Calculated properties

Formula; Space group; System; Theory; Remark; Formation enthalpy [eV per atom]; experiment
CrRu2; Pnma; -; rev-vdW-DF2; doubtful: it includes the strain energy of another functional's geometry; 0.07; -
Ti₂MnTe₆; C2/m; -; rVV10; -; -0.47; -
Mo₃Ag; Cmmm; -; r2SCAN; -; 0.26; -
BaMg₅Ga₂; Immm; -; mBEEF; doubtful: it includes the strain energy of another functional's geometry; -0.24; -
Si₆CSn₃Ge₂; C2; -; rSCAN; doubtful: it includes the strain energy of another functional's geometry; 0.28; -
Sc₅Ru₄Au; P4/mmm; -; PET-OMat-S (machine-learned potential); -; -0.61; -
RbCl₃; P1̄; -; PET-OMat-S (machine-learned potential); -; -1.22; -
La₃Y₂Sc₄Ga₆; F222; -; PBEsol; -; -0.48; -
BaPbCl4; P4/mmm; -; PBEsol; -; -1.91; -
Mg₅Pt₆In; Immm; -; LDA; doubtful: it includes the strain energy of another functional's geometry; -0.79; -
Au₅Ag₆In₃; P3m1; -; PBEsol; -; 0.02; -
BaRhBiO₆; P312; -; PBEsol; -; -1.32; -
RbCuMnTeS; C222₁; -; LDA; "not the ground state; doubtful: it includes the strain energy of another functional's geometry"; -0.42; -
Cs₂AgPbBrCl₅; I4; -; HSE06; -; -1.36; -
Au₂Ag₇Ga₂; C2/m; -; r2SCAN; doubtful: it includes the strain energy of another functional's geometry; -0.02; -
Cu₂AlGaO₄; Imm2; -; r2SCAN; -; -1.93; -
SrScSn; P4/nmm; -; r2SCAN+SOC; doubtful: it includes the strain energy of another functional's geometry; -0.68; -
silver antimony disulfide; Pnma; -; optPBE-vdW; doubtful: it includes the strain energy of another functional's geometry; -0.28; AgSbS2 (phase not stated): formation enthalpy = -103 kJ/mol (298 K, EMF)
Hf₃Ru₂NiGa₂Al; Amm2; -; PBEsol; -; -0.64; -
Ca2Pd2Al4SiGe; Amm2; -; PET-MAD-S 1.6 (machine-learned potential); -; -0.71; -
Mg₂AlGaTe₂Se₃; C2/m; -; r2SCAN+D3(BJ); -; -0.87; -
ScZrIn; P63/mmc; -; r2SCAN; -; -0.40; -
MgCdSSe; Cm; -; LDA; doubtful: it includes the strain energy of another functional's geometry; -0.94; -
Al₂B₂N₃As; Cm; -; OFR2; doubtful: it includes the strain energy of another functional's geometry; -0.64; -
SrCu₂As₂; P4/nmm; -; SevenNet-l3i5 (machine-learned potential); -; -0.53; -
Mg2Hg3Te3SSe; C2221; -; PBEsol; -; -0.47; -
BaScAuSe₃; P2₁/m; -; PBEsol; -; -1.42; -
Sc₂TiB₆; P6/mmm; -; r2SCAN+D3(BJ)-ATM; -; -0.99; -
Bi3Sb3S2Te7; P1; sheet, 1 layer; PET-OMat-S+D3(BJ) (machine-learned potential); doubtful; -0.12; -
Mg₃PtGa₃Ge₂; P6̄2m; -; HSE06; doubtful: it includes the strain energy of another functional's geometry; -0.41; -
Nb₅Mo₄Ru; P4/mmm; -; PET-MAD-S 1.6 (machine-learned potential); -; -0.16; -
La2CoAlO6; R-3; -; HSE06; -; -2.97; -